DFT results

## model native oxide of Cu: Cu₂O(100), bridging OH coverage 5.6 per nm², reaction OH* + H2 → H* + H2O, surface cell area 1.43 nm²
rev-vdW-DF2//r2SCAN+rVV10 results
remark: not checked against measurements
ΔEr for non-interacting reactants going to non-interacting products: 0.08 eV

## the reaction Al(hfac)* → Al* + hfac* on Rh(111), hfac: hexafluoroacetylacetonate
optB88-vdW//rev-vdW-DF2 results
remark: this method puts whole depositions too far uphill
ΔrE for separately adsorbed species: 1.27 eV

## otherwise H-covered Si(001)-2×1 with unrebonded SB steps, reaction SiH2CH3* + H* → SiH2* + CH4(g) (elimination from an adsorbed fragment; the group's CH3 leaves with the other site's H) at two neighbouring atoms of a step's edge (Si-SiH2CH3 and Si-H), 4.73 nm² cell
r2SCAN+rVV10 results
remark: not checked against measurements; the path's product lies well above the lowest
E_rxn to fully separated products: 2.18 eV
surface reaction energy excluding product desorption: 2.08 eV
energy cost of desorbing the gaseous product from the surface: 0.10 eV

## SiHN(CH₃)₂* → SiN(CH₃)₂* + H* step on ruthenium/silicon-terminated CsCl-type RuSi(110)
rev-vdW-DF2 results
remark: not checked against measurements
ΔrE for separately adsorbed species: 0.06 eV

## bare TiN(100), reaction MoCl5 → MoCl5* (between the inhibitors) at a full inhibitor layer of methanethiol (bound by MeSH → CH3S* + ½ H2; 6.2 per nm²), less one molecule per cell,, 1.78 nm² cell
optB88-vdW//r2SCAN+rVV10 results
remark: not checked against measurements
energy change of reaction from isolated reactants to adsorbed products: -2.07 eV

## Ru(0001) with a (2×2) overlayer of 0.25 ML O in hcp hollow sites, reaction Ru(dmbd)(CO)3 → C9H9O3Ru* + H* (by C-H scission, on the surface's metal atoms; Ru(dmbd)(CO)3 = tricarbonyl(2,3-dimethylbutadiene)ruthenium), surface cell area 1.01 nm²
optB88-vdW//r2SCAN+rVV10 results
remark: not checked against measurements
energy change of reaction from isolated reactants to adsorbed products: -1.57 eV

## SiH₃Cl* dissociation into SiH₃* and Cl* on Si-terminated C54 TiSi₂(111) with 8.8 Si adatoms per nm², supercell area of 1.36 nm²
optB88-vdW//rev-vdW-DF2 results
remark: not checked against measurements
ΔrE for separately adsorbed species: -0.40 eV

## reaction cod* → cyclo[CH2CH2CHCHCH2CHCHCH]* + H* on Cu(111), cod: 1,5-cyclooctadiene
rev-vdW-DF2 results
remark: not checked against measurements
ΔrE for separately adsorbed species: 0.42 eV

## surface reaction cyclo[CH₂CH₂CH₂CH₂CH]* → cyclo[CH₂CH₂CH₂CHCH]* + H* on a δ-Ni₂Si(100) surface terminated by Ni (axes chosen so that b < a < c)
r2SCAN+rVV10//rev-vdW-DF2 results
remark: not checked against measurements
ΔrE for separately adsorbed species: -0.29 eV

## clean w-ZnO(101̄0), reaction HfCl3* → HfCl2* + Cl* (further dissociation; following HfCl4 → HfCl3* + Cl*; the grafted Hf is bonded to three O of the surface), 1.34 nm² supercell
r2SCAN+rVV10 results
remark: not checked against measurements
reaction energy: -0.42 eV
reaction energy into the product at the optimal site identified: -1.83 eV

## Mo(321): cyclo[C(CHCH₂)CHCHCHCHCH]* → cyclo[C(CHCH)CHCHCHCHCH]* + H*
r2SCAN+rVV10//rev-vdW-DF2 results
remark: not checked against measurements
ΔrE for separately adsorbed species: -0.31 eV

## Cl atom transfer from adsorbed SiCl₃CH₃ to the Si-terminated CoSi₂(111) surface, leaving SiCl₂CH₃*
optB88-vdW//rev-vdW-DF2 results
remark: not checked against measurements
ΔrE for separately adsorbed species: -0.50 eV